Task: estimate the r²SCAN result for cubic KMgH<sub>3</sub> in Pm-3m, #221.
Answer: modulus of rigidity (G) 35 GPa and modulus of elasticity 80 GPa

Task: estimate the r2SCAN+U result for orthorhombic Cu<sub>3</sub>MgCo<sub>8</sub>O<sub>16</sub> in C222, #21.
Answer: modulus of rigidity (G) 86 GPa and modulus of elasticity 226 GPa

Task: estimate the r²SCAN result for Fe2P-type Pd<sub>2</sub>Si.
Answer: modulus of rigidity (G) 54 GPa and modulus of elasticity 147 GPa

Q: What does r²SCAN give for orthorhombic CaCo<sub>2</sub>AlSi<sub>2</sub> in Amm2, #38?
A: The modulus of rigidity (G) is 87 GPa and the modulus of elasticity is 211 GPa.

Task: estimate the r²SCAN result for hexagonal Pa<sub>2</sub>IrAl<sub>3</sub> in P6<sub>3</sub>/mmc, #194.
Answer: modulus of rigidity (G) 75 GPa and modulus of elasticity 190 GPa

Q: What does r2SCAN+U give for monoclinic GdMo<sub>5</sub>O<sub>8</sub> in P2<sub>1</sub>/c, #14?
A: The modulus of rigidity (G) is 57 GPa and the modulus of elasticity is 146 GPa.

Task: estimate the r2SCAN+U result for Ba2Ni2O5 in R32.
Answer: modulus of rigidity (G) 21 GPa and modulus of elasticity 58 GPa

Task: estimate the r2SCAN+rVV10 result for BaTa2Se4 in Pmm2.
Answer: modulus of rigidity (G) 35 GPa and modulus of elasticity 89 GPa

Q: What does r2SCAN+U give for alpha-Cu<sub>2</sub>As<sub>2</sub>O<sub>7</sub>?
A: The modulus of rigidity (G) is 39 GPa and the modulus of elasticity is 99 GPa.

Q: What does r2SCAN+rVV10 give for tetragonal Zn<sub>2</sub>TeSe in I-42d, #122?
A: The modulus of rigidity (G) is 27 GPa and the modulus of elasticity is 71 GPa.

Q: What does r²SCAN give for orthorhombic Y<sub>2</sub>Fe in Pnma, #62?
A: The modulus of rigidity (G) is 25 GPa and the modulus of elasticity is 64 GPa.

Task: estimate the r²SCAN result for rhombohedral Mn<sub>3</sub>RuSi in R3m, #160.
Answer: modulus of rigidity (G) 38 GPa and modulus of elasticity 104 GPa

Task: estimate the r²SCAN result for hexagonal Al<sub>2</sub>W<sub>3</sub>N<sub>6</sub> in P6<sub>3</sub>/mcm, #193.
Answer: modulus of rigidity (G) 216 GPa and modulus of elasticity 523 GPa

Task: estimate the r²SCAN result for tetragonal Th<sub>2</sub>TaOs<sub>5</sub>O<sub>2</sub> in I4/mmm, #139.
Answer: modulus of rigidity (G) 40 GPa and modulus of elasticity 113 GPa

Q: What does r2SCAN+U give for triclinic ZnCrO<sub>3</sub> in P-1, #2?
A: The modulus of rigidity (G) is 65 GPa and the modulus of elasticity is 173 GPa.

Q: What does r2SCAN+rVV10 give for Bi2Sn2Te5 in P-3m1?
A: The modulus of rigidity (G) is 22 GPa and the modulus of elasticity is 55 GPa.

Task: estimate the r2SCAN+rVV10 result for orthorhombic CsCuTe<sub>3</sub>Se in P2<sub>1</sub>2<sub>1</sub>2<sub>1</sub>, #19.
Answer: modulus of rigidity (G) 10 GPa and modulus of elasticity 26 GPa

Task: estimate the r²SCAN result for Sc4PdPt in Pmc21.
Answer: modulus of rigidity (G) 26 GPa and modulus of elasticity 72 GPa

Q: What does r²SCAN give for orthorhombic Mg<sub>2</sub>MnAl<sub>3</sub> in Cmcm, #63?
A: The modulus of rigidity (G) is 57 GPa and the modulus of elasticity is 134 GPa.

Task: estimate the r2SCAN+U result for orthorhombic CdCoMn<sub>2</sub>Ti<sub>2</sub>O<sub>8</sub> in Imm2, #44.
Answer: modulus of rigidity (G) 50 GPa and modulus of elasticity 134 GPa

Q: What does r²SCAN give for monoclinic Fe<sub>7</sub>Al in C2/m, #12?
A: The modulus of rigidity (G) is 89 GPa and the modulus of elasticity is 226 GPa.

Q: What does r2SCAN+rVV10 give for tetragonal Ca<sub>2</sub>PbTe<sub>3</sub> in P4/nmm, #129?
A: The modulus of rigidity (G) is 27 GPa and the modulus of elasticity is 66 GPa.

Task: estimate the r²SCAN result for MoFe3Al6Si2 in C222.
Answer: modulus of rigidity (G) 98.8 GPa and modulus of elasticity 240 GPa

Task: estimate the r²SCAN result for orthorhombic Ti<sub>2</sub>VFe<sub>3</sub>Ge<sub>3</sub> in Pnma, #62.
Answer: modulus of rigidity (G) 66 GPa and modulus of elasticity 170 GPa